Computed values

| Formula | Case | Theory | Remark | Formation energy at the metal gate Fermi level, chemical potential from O$_2$ molecules [eV] | ΔE$_{scav}$ for this O taking an inner N site of the electrode, with the N displaced towards or into the interface, negative if favorable [eV] | Scavenging energy for moving this site's O into an existing N vacancy in the electrode (negative = favourable) [eV] | Interface segregation energy of O from this site, nearer interface (negative if favourable) [eV] |
|---|---|---|---|---|---|---|---|
| O vacancy in a TiN(111)/monoclinic HfO$_2$(001)/TiN(111) stack | 0.9 Å from the electrode's outer plane at interface 2, at a site bonded to 1 Hf + 3 Ti, 6.3×10¹³ per cm² | GGA-PBEsol | one site in one model; not checked against measurements | 5.08 | 4.91 | 0.52 | -0.39 |